[optB88-vdW] Au4AgSn3 [Pmm2], +1% uniaxial strain along [001] (remark: doubtful: it relaxed to a cell whose proportions differ from the given one's by over 8%): electronic DOS in a window of about ±0.2 eV centered on the Fermi energy = 0.380 states/eV per atom, E(ε) − E(0) = 0.162 meV/atom, longitudinal stress in uniaxial tension (+) or compression (−) = 0.094 GPa
[r²SCAN+D3(BJ)] Hf2PtS5Se [P3m1], -1% uniaxial strain along [1-100]: lattice parameter a = 3.591 Å, c-axis length = 17.14 Å, ρ = 6.822 g/cc, average nearest-neighbor distance = 2.494 Å, shortest Se nearest-neighbour distance = 2.641 Å, distance from selenium to the furthest atom in its first coordination sphere = 2.651 Å
[r²SCAN+rVV10] ZnNiCu [Imma]: electronic DOS in a window of about ±0.2 eV centered on the Fermi energy = 0.525 states/eV per atom
[r²SCAN] In5Ga2Sb7 (indium gallium antimonide) [I-4m2] (remark: without LO-TO splitting): highest optical phonon frequency at Γ = 208 cm^-1
[PBEsol] Au3SbSe4 [I-42m]: min. optical phonon freq. at Γ (imag. as negative) = 16.04 cm^-1
[MS-PBEl] BaSnWO6 (barium tin tungsten oxide) [P312]: atomic volume = 16.2 Å3/atom
[HSE06] YPO2F2 [P-4m2]: calculated band gap = 0.00 eV
[CHGNet 0.3.0 (machine-learned potential)] Cu2HgSiS4 [Pc], +3% shear strain between [001] and [010]: E(ε) − E(0) = 0.486 meV/atom, shear stress component = 0.268 GPa
[PBEsol] MgCdSeS [Cc]: average electronic part of the relative permittivity = 5.480, direction-averaged n(0) = 2.341
[SCAN+rVV10] PtS2O8 [C2/m] (remark: doubtful: it relaxed to a cell whose proportions differ from the given one's by over 8%): atomic volume = 12.6 Å3/atom
[SCAN] Nb-Ru-Ir-Co compound NbRuIrCo [Pmmm] (remark: doubtful: it includes the strain energy of another functional's geometry): formation energy = -0.37 eV/atom
[r²SCAN] Cs2AsNO6 [Pmm2]: atomic volume = 19.1 Å3/atom
[r²SCAN] Zn3PBrI2 [Pm]: harmonic mean of the directional hole effective masses = 0.469 mₑ
[r²SCAN] Ni2Ga2Sn [P-3m1], -4.5% biaxial strain in the (0001) plane, other dimensions held: calculated band gap = 0.00 eV
[PET-MAD-S 1.6 (machine-learned potential)] V2MoPd [P4/mmm]: atomic volume = 14.3 Å3/atom
[r²SCAN] Ta-Mo compound TaMo8 [I4/mmm], +0.75% shear strain between [001] and [100]: average nearest-neighbor distance = 2.711 Å, shortest Mo nearest-neighbour distance = 2.686 Å, distance from molybdenum to the furthest atom in its first coordination sphere = 2.774 Å